| Formula | Symmetry | Case | Method | Remark | Result |
|---|---|---|---|---|---|
| Sb-doped InGaZnO4 (R3m, 4% of Ga sites, 4.9×10²⁰ cm⁻³) | - | crystalline, separate Ga and Zn layers, periodic dopants (q = 0), undoped r2SCAN cell, w/o SOC | TASK on r2SCAN geometries | not checked against measurements | dopant-induced VB edge shift (host-core reference) -0.001 eV; spectral weight retained by the valence band edge 99 %; atom-projected weight of Sb at the valence band edge EV 0.0 % |
| RuCl2(CO)2(a) → RuCl2(CO)(a) + CO(a) on iodine-precovered ruthenium (0001) at 4.9 I nm⁻² | - | slab area 1.02 × 10⁻¹⁴ cm² per cell | harmonic transition-state theory on r2SCAN+rVV10//rev-vdW-DF2 | the same calculation in rev-vdW-DF2 missed its lab check on clean surfaces' barriers; the barrier may be too low, as DFT didn't follow the whole path | log10(k1/s⁻¹), forward step, T = 200 °C 5.0; log10(k1/s⁻¹), forward step, T = 300 °C 6.3; log10(k1/s⁻¹), forward step, T = 400 °C 7.3; common logarithm of the rate constant of the back reaction in s⁻¹ per site, at 300 °C and unit coverages -5.2 |
| polar orthorhombic ZrO2 (space group 29) with cation-site Ba at 6.25% and compensating O vacancies on 3.12% of the O sublattice | - | (111) film, 0% biaxial strain, Zr30Ba2O62 SQS cell, single domain, axis 1 = long axis, axis 3 ∥ P (fluorite reference) | DFT-LDA | not checked against measurements | elastic stiffness C44 82 GPa; elastic stiffness C55 80 GPa; elastic stiffness C66 102 GPa |
| hydroxylated m-HfO2(-111) with 2.3 terminal and 2.3 bridging OH groups per nm² | - | reaction O-H* + (O)2Hf(NMe2)2* → (O)3Hf(NMe2)* + HNMe2 (later ligand exchange; following O-H* + Hf(NMe2)4 → O-Hf(NMe2)3* + HNMe2 and then O-H* + O-Hf(NMe2)3* → (O)2Hf(NMe2)2* + HNMe2; the grafted Hf is bonded to four O of the surface), slab model with a 1.31 nm² lateral cell | HSE06-D3(BJ)//r2SCAN+rVV10 | not checked against measurements; the initial surface has a lower form | reaction energy to infinitely separated products (best site among those sampled) 1.04 eV |
| clean (110)-oriented NiAl surface | - | surface Al atom (bonded to 6 Ni and 2 Al, and to Cl of the adsorbate; 0.2 Å above the adsorbate-free surface's top heavy atom; one of 2 alike) beside intact adsorbed AlCl3, surface coverage 1.08 nm⁻² | PBEsol ΔSCF on r2SCAN+rVV10 geometries | its lab check passed, but had no case like this | aluminum 2p3/2 core-electron binding energy shift (ΔCEBE) from the same level in the substrate 0.45 eV |
| amorphous Ga-Zn-O with Ga:Zn = 1:5 | - | Zn atom (bonded to 4 O; 3.56 Å from the defect) at an O vacancy holding two H (charge +2; as one H on metal and a hydroxyl; the missing O was bonded to 2 Ga and 1 Zn; nearest metals Ga at 1.4 Å, Zn at 1.9 Å, Ga at 2.3 Å, Zn at 3.6 Å and Zn at 3.6 Å) | LAK on r2SCAN geometries | such values missed their lab check; a learned potential made the glass; includes a lasting rearrangement of the glass | ⁶⁷Zn quadrupole coupling constant (C_Q) -29.2 MHz |
| rutile GeO2 | P42/mnm | Mo on the Ge site, ground-state configuration in each charge state | DD-r2SCAN | not checked against measurements | (2+/+) thermodynamic transition level above the valence band edge 1.09 eV; dε(+2/+1)/dP, referenced to the VBM -8 meV/GPa; linear pressure coefficient of E_CBM − ε(+2/+1) 60 meV/GPa |
| 4H-CSi | - | Fe at an interstitial site, 4H polytype, charge +1, spin 3/2, about C3v symmetry, nucleus: C with 4 Si at 1.86 to 2.01 Å and 1 Fe at 2.09 Å, 2.09 Å from the atom with the most spin, mean of 3 alike | r2SCAN on HSE06 geometries | in a test radical the isotropic part was over 25% off the all-electron value | A_iso(¹³C) 6.56 MHz; axial component b of the carbon-13 hyperfine tensor (A∥ = a + 2b) 1.44 MHz |
| restructured a-Al2O3 with F after substituting 2 F for each of 5.4 O atoms per nm² | - | periodic surface cell, 1.11 nm² in area | rev-vdW-DF2//r2SCAN+rVV10 | a rebuilt layer, which a real surface needn't reach; one patch of a glass that a learned potential made | vacuum-level shift ΔE_vac from the unmodified surface, with the slab-interior potential as reference -0.21 eV |
| gaseous Al(C2H5)2(acac) | - | 10 Pa in 100 Pa of N2, acac: acetylacetonate | unimolecular rate theory on ωB97M(2)//PBE0-D3(BJ) | the same calculation in ωB97M-V missed its lab check on main-group rates | log10 of the total first-order rate constant for one-step unimolecular decomposition, in s⁻¹, at 100 °C -19.3; log10 of the total first-order rate constant for one-step unimolecular decomposition, in s⁻¹, at 200 °C -12.4; log10 of the total first-order rate constant for one-step unimolecular decomposition, in s⁻¹, at 300 °C -7.8; log10 of the total first-order rate constant for one-step unimolecular decomposition, in s⁻¹, at 400 °C -4.1; T_dec (total one-step unimolecular decomposition rate = 0.01 s⁻¹) 465 °C |
| the gas-phase dissociation SnHMe → SnMe + H | - | - | ωB97M-V//ωB97X-D3(BJ) | not checked against measurements | D_0 2.59 eV |
| bare Mo(110) slab | - | reaction MoCl5 → MoCl4* + Cl* at a full inhibitor layer of acetone (bound by acetone → C3H5O* + ½ H2; 4.6 per nm²), less one molecule per cell,, 1.54 nm² of surface per supercell | r2SCAN+rVV10 | not checked against measurements; from a constrained structure, not a true saddle; other bonds change too; the inhibitors move aside, over an unknown barrier | saddle-point energy relative to the isolated reactants -3.62 eV; Ea from the adsorbed state 1.11 eV |
| amorphous TiO2 surface with an OH density of 4.1 nm⁻² | - | reaction O-H* + Ti(NMe2)4 → O-Ti(NMe2)3* + HNMe2 (Ti(NMe2)4 = tetrakis(dimethylamido)titanium) at a full inhibitor layer of butanethiol (bound by BuSH + OH* → C4H9S* + H2O; 2.7 per nm²), less one molecule per cell,, 1.46 nm² of surface per supercell | r2SCAN+rVV10 | not checked against measurements; one patch of a glass that a learned potential made | saddle-point energy relative to the isolated reactants -1.12 eV; Ea from the adsorbed state 0.46 eV; ΔE, separated reactants → adsorbed products -2.15 eV; ΔE_rxn (separated reactants → separated products) -1.55 eV |
| amorphous In-Ga-Zn oxide (In:Ga:Zn = 1:3:6) | - | O atom (bonded to 2 Ga and 1 Zn at 1.85 to 1.90 Å), defect-free, quenched sample 4 | LAK on r2SCAN geometries | such values missed their lab check; a learned potential made the glass | oxygen-17 quadrupolar coupling C_Q 4.45 MHz |
| OH⁻ attack with Si–N bond breaking at the Si(NH2)2-NH site of a Si(NH2)2NH(SiH2NH) ring cluster representing silicon nitride in aqueous medium | - | 1 M etchant, 3 more waters treated explicitly, associative channel | ωB97M-V/SMD//B3LYP-D4 | this method missed its lab check | reactant-complex free energy at 25 °C, referenced to the free reactants 31.6 kJ/mol; ΔG‡(TS1) vs. separated reactants (Si–O formation + H transfer, 25 °C) 55.1 kJ/mol; ΔG(INT) vs. separated reactants (adduct, 25 °C) 10.0 kJ/mol; ΔG_TS2 (Si-N breaking + H transfer, T = 25 °C, relative to the free reactants) 15.7 kJ/mol; ΔGPC relative to isolated reactants (T = 25 °C) -85.6 kJ/mol |
| [Ge(HO2)2(OH)3]- (solvent: water) | - | trigonal bipyramidal, singlet, ligand bound by 2 O, protonated at O ×2; ligand, in any protonation state: peroxide | B3LYP-D4/C-PCM with 12 explicit outer waters | - | average Ge–O bond distance to the ligand 1.932 Å; mean Ge–O(hydroxo) distance 1.809 Å; number of H-bonds donated to outer-shell waters 5; no. of H-bonds accepted from outer H₂O 6 |
| H-terminated Si(100)-(2×1) (one H per dimer atom) | - | band of the symmetric Al-C stretch of CH3 bonded to Al (mixed with the rock of CH3 bonded to Al; one mode per cell) at the reacting site after the step Si-H* + AlMe3 → Si-AlMe2* + CH4, computational cell 1.2 nm² in area | DFT (PBEsol) | not checked against measurements; the product may have lower forms; rough, from few k-points | IR intensity per cell summed over both in-plane directions 11 km/mol |
| S substituting for Al at the Σ3 (111)[1-10] symmetric tilt grain boundary in RhAl with the CsCl structure | - | solute concentration at the boundary of 1 atom/0.61 nm² | r2SCAN meta-GGA | not checked against measurements; the fracture surfaces are metastable | solute-induced change in the work of separation per solute atom in the Rice-Wang model, lowest-energy site on either fracture surface (negative = embrittling) -2.31 eV; ΔW_sep (solute at its lowest-energy fracture-surface site) -0.60 J/m2; segregation energy at the free surface for the solute in its preferred site on either fracture surface, zero at a substitutional site in bulk RhAl (negative = segregates) -4.46 eV |
| pseudomorphic Zn/Rh(110) | - | - | RPBE | the same calculation in r2SCAN+rVV10 missed its lab check on wetting | differential formation energy per atom of monolayer 1, unstrained bulk metal reference (wetting if negative) -1.24 eV; film growth energy per atom for monolayer 2, referenced to the relaxed bulk metal 0.00 eV; film growth energy per atom for monolayer 3, referenced to the relaxed bulk metal -0.10 eV; first-monolayer wetting energy per unit area relative to the bulk metal (negative = wetting) -1.88 J/m2; binding energy per atom of the first monolayer relative to free atoms (positive = bound) 1.98 eV; E_buried − E_overlayer per film atom, for the first monolayer under the top substrate layer 0.58 eV |
| gas-phase reaction ScCl3(C2H4) → ScCl3 + C2H4 | - | - | a collision-limit estimate on PBE0-D3(BJ) | not checked against measurements | log10 of an upper bound on the high-pressure rate constant in s⁻¹ at 200 °C 8.0; log10 of an upper bound on the high-pressure rate constant in s⁻¹ at 300 °C 9.5; log10 of an upper bound on the high-pressure rate constant in s⁻¹ at 400 °C 10.6 |
| subsurface interstitial N under the Si-terminated MnP-type RhSi(011) surface | - | axes b < a < c, 1.3 N atoms/nm², most stable site up to 2.15 Å deep | rev-vdW-DF2 | - | height of the nitrogen atom over the uppermost atoms of the pristine surface -2.64 Å; nearest-neighbor N–Si distance 1.77 Å; nearest-neighbor N–Rh distance 1.98 Å; QTAIM charge of N -1.95 e |
| CaGeHNi | P4/nmm | r2SCAN-optimized geometry | PBEsol + Boltzmann transport with a constant mean free path | not checked against measurements | orbital MR (B ⊥ I, Bλ = 100 T nm, three-axis average) 0.97 %; orbital MR (B ⊥ I, Bλ = 1000 T nm, three-axis average) 38 %; longitudinal orbital magnetoresistance Δρ/ρ at Bℓ = 100 T nm, averaged over three axes 0.17 %; longitudinal orbital magnetoresistance Δρ/ρ at Bℓ = 1000 T nm, averaged over three axes 2.8 % |
| w-AlN | - | S on the N site, defects of charge +1 at 1×10²⁰ cm⁻³, 300 K, single-mode relaxation time approximation, no scattering by free electrons or holes | PBEsol (partly with r2SCAN force constants) + T-matrix and Boltzmann transport | the same calculation in r2SCAN missed its lab check on dopants that give free carriers; the defect's scattering is probably a little low | frequency up to which the spectral thermal conductivity integrates to 50% of κ_lat 3.4 THz; MFP at the 50% point of the phonon thermal conductivity accumulation function 520 nm |
| t-phase HfO2 (P42/nmc) with 6.25% Sr (cation-site basis) and 3.12% compensating O vacancies (O-site basis) | - | epitaxial constraint: polar phase (111), biaxial strain +2%, orientation of lowest energy for this phase, 1 SQS, Hf30Sr2O62 | r2SCAN+rVV10 | the tetragonal cell is distorted, and is tetragonal only on average | ECN(Sr) 7.1; d_mean(Sr), bond length 2.482 Å; ECN(Hf) 6.5; d_mean(Hf), bond length 2.133 Å; ECN(O) 3.3; d_mean(O), bond length 2.141 Å |